Calculated properties

* alpha-PtO2 (P-3m1): the RPA on parting layers (on PBEsol's orbitals, with r2SCAN+rVV10's spacing and relaxation) RPA exfoliation energy 26.2 meV Å⁻²
* SnNaP (R3m, #160): the RPA on parting layers (on PBEsol's orbitals, with r2SCAN+rVV10's spacing and relaxation) RPA exfoliation energy 64.3 meV Å⁻²
* Si2S3Cl2 (C2/m): the RPA on parting layers (on PBEsol's orbitals, with optB86b-vdW's spacing and relaxation) RPA exfoliation energy 8.8 meV Å⁻²
* Tl2S (P63/mmc): the RPA on parting layers (on PBEsol's orbitals, with r2SCAN's spacing and relaxation) RPA exfoliation energy 16.9 meV Å⁻²
* ordered SnTe₀.₅Se₀.₅ (Pmc2₁, #26): the RPA on parting layers (on PBEsol's orbitals, with optB88-vdW's spacing and relaxation) RPA exfoliation energy 28.6 meV Å⁻²
* SnHPO3 (Cc): the RPA on parting layers (on PBEsol's orbitals, with r2SCAN+rVV10's spacing and relaxation) RPA exfoliation energy 15.6 meV Å⁻²
* SnGeO₃ (R3̄, #148): the RPA on parting layers (on PBEsol's orbitals, with r2SCAN+rVV10's spacing and relaxation) RPA exfoliation energy 10.6 meV Å⁻²
* LiH₂AsO₄ (C2/m, #12): the RPA on parting layers (on PBEsol's orbitals, with r2SCAN+D4's spacing and relaxation) RPA exfoliation energy 44.4 meV Å⁻²